First-principles data

formula, space group, case, theory, remark, result
Ti15BiGa8N8, P3m1, -, DFT-HSE06, -, density of states within about 0.4 eV of the Fermi energy 0.349 states/eV per atom
Ta11Nb, C2/m, "neutral V_Ta (site 3 of 5), 36 atoms/cell", DFT-r2SCAN, -, density of states within about 0.4 eV of the Fermi energy 1.236 states/eV per atom
Mg2HgZn5S8, P3m1, "neutral V_Zn (site 3 of 5), 64 atoms/cell", vdW-DF, "doubtful: the moment doesn't fit the electron count, so bands are partly filled on this k-mesh", net spin magnetisation per cell 1.762 Bohr magnetons; maximum local spin moment 0.379 Bohr magnetons
Zr3Nb2N5(100) surface, C2/m, 18.4-Å-thick slab, DFT-r2SCAN, -, work function φ 4.50 eV